DFT results

At the DFT (LDA) level, barium zirconate in No. 140 (remark: doubtful) shows a hole mass (harmonic mean over directions) of 1.254 m_e.
According to DFT-PBEsol, Mg$_3$SnZr$_2$O$_9$ in No. 65 (at 12 GPa) (remark: doubtful) has a hole mass (harmonic mean over directions) of 1.423 m_e.
According to DFT-PBE, Pb2HfZrO6 in R3m (-0.5% uniaxial strain along [11-20]) (remark: doubtful) has a hole mass (harmonic mean over directions) of 0.752 m_e.
At the DFT-r2SCAN level, In$_3$AlO$_6$ in No. 146 ((0001) in-plane biaxial strain of +1.6%) shows a hole mass (harmonic mean over directions) of 2.931 m_e.
At the DFT-PBEsol level, Ce$_2$HfO$_6$ in No. 71 (under uniaxial strain of +3% in the [100] direction, other dimensions fixed) shows a hole mass (harmonic mean over directions) of 1.589 m_e, an energy relative to the unstrained cell of 9.814 meV/atom and a uniaxial stress, positive in tension of 8.805 GPa.
According to GFN1-xTB (tight binding), HfTi3O8 in C222 (+2.4% uniaxial strain along [010], other dimensions held) (remark: doubtful) has a hole mass (harmonic mean over directions) of 3.995 m_e.
At the DFT-r2SCAN level, In4GaAl3N8 in P3m1 shows a hole mass (harmonic mean over directions) of 0.436 m_e.
According to DFT-PBE, InGa$_2$Al$_2$As$_5$ in No. 8 ((001) in-plane biaxial strain of -1%) has a hole mass (harmonic mean over directions) of 0.109 m_e, an energy relative to the unstrained cell of 1.838 meV/atom and a mean in-plane stress, positive in tension of -1.163 GPa.
At the WC level, thallium arsenic selenide in No. 160 (+2% biaxial (10$\bar{1}$0) strain at constant perpendicular cell length) shows a hole mass (harmonic mean over directions) of 0.446 m_e, an energy relative to the unstrained cell of 3.959 meV/atom and a mean in-plane stress, positive in tension of 1.019 GPa.
According to DFT-r2SCAN, KYTi$_2$O$_6$ in No. 38 has a hole mass (harmonic mean over directions) of 1.314 m_e.
According to DFT-PBE, K$_2$LiBiCl$_6$ in No. 123 has a hole mass (harmonic mean over directions) of 1.989 m_e, an elastic constant C11 of 60.75 GPa, an elastic constant C12 of 7.77 GPa, an elastic constant C13 of 7.32 GPa and an elastic constant C33 of 24.46 GPa.
According to DFT-PBEsol, orthorhombic zinc silicon nitride in No. 33 has a hole mass (harmonic mean over directions) of 1.156 m_e.
At the PBE+D3(BJ) level, WSeTe in No. 186 shows a hole mass (harmonic mean over directions) of 0.954 m_e.
According to DFT (LDA), ScGe$_2$SbTe$_5$ in No. 156 has a hole mass (harmonic mean over directions) of 0.107 m_e.
According to DFT-PBE, In2O3 in Pbca (-3% biaxial strain in the (001) plane) (remark: doubtful) has a hole mass (harmonic mean over directions) of 2.650 m_e and an energy relative to the unstrained cell of 16.84 meV/atom.
In experiments on LaFeO3 (orthorhombic perovskite, Pnma) at ambient pressure, the ordered moment is 4.4 μB (for Fe, neutron diffraction). At the DFT-PBE level, rhombohedral lanthanum ferrite (at 6 GPa) shows a hole mass (harmonic mean over directions) of 0.591 m_e and a largest spin moment on one atom of 3.871 μB.
At the WC level, GePSe3 in C2/m shows a hole mass (harmonic mean over directions) of 0.421 m_e.
At the mBJ level, rhombohedral lanthanum aluminate in No. 167 ((11$\bar{2}$0) in-plane biaxial strain of +2%) shows a hole mass (harmonic mean over directions) of 1.496 m_e.
According to DFT-PBEsol, TiZrO$_4$ in No. 166 (at 6 GPa) has a hole mass (harmonic mean over directions) of 0.637 m_e.
According to LDA+U, Pb$_3$Zr$_2$TiO$_9$ in No. 6 has a hole mass (harmonic mean over directions) of 0.522 m_e.
According to DFT (LDA), B$_6$N$_5$As in No. 155 (at 1.5 GPa) has a hole mass (harmonic mean over directions) of 0.453 m_e.
According to DFT-PBE, a nanosheet of Sn$_3$ZnO$_4$ (+1.5% equibiaxial in-plane strain) has a hole mass (harmonic mean over directions) of 3.521 m_e.
At the DFT-PBE level, B2Al2P3As in Amm2 shows a hole mass (harmonic mean over directions) of 0.300 m_e.
At the DFT-PBEsol level, Sr2BiNbO6 in Pmm2 (remark: doubtful) shows a hole mass (harmonic mean over directions) of 1.138 m_e.
At the AM05 level, Ti$_2$Pt$_2$SiGe in No. 115 shows a hole mass (harmonic mean over directions) of 0.705 m_e.
According to DFT-r2SCAN, TlGeI$_3$ in No. 160 (under uniaxial strain of +0.8% in the [0001] direction) has a hole mass (harmonic mean over directions) of 0.207 m_e, an energy relative to the unstrained cell of 0.022 meV/atom and a uniaxial stress, positive in tension of 0.065 GPa.
At the DFT-PBEsol level, cubic strontium titanate in No. 221 (under uniaxial strain of -1.2% in the [110] direction) (remark: doubtful) shows a hole mass (harmonic mean over directions) of 1.109 m_e.
At the DFT-PBE level, Ga$_3$ScAl$_2$N$_6$ in No. 157 ((0001) in-plane biaxial strain of -0.5%) shows a hole mass (harmonic mean over directions) of 1.917 m_e.
At the DFT (LDA) level, Na$_5$LiS$_6$ in No. 38 ((001) in-plane biaxial strain of -2.25%) shows a hole mass (harmonic mean over directions) of 0.892 m_e.
According to DFT-PBEsol, Li$_2$BaTa$_2$O$_7$ in No. 139 (under uniaxial strain of +1.5% in the [110] direction, other dimensions fixed) (remark: doubtful) has a hole mass (harmonic mean over directions) of 1.423 m_e.
According to DFT-PBEsol, Mg2 Sb4 Si1 Sn1 in I-4, #82 has a hole mass (harmonic mean over directions) of 0.146 m_e.
According to DFT-r2SCAN, magnesium metasilicate in No. 155 (remark: doubtful) has a hole mass (harmonic mean over directions) of 2.622 m_e.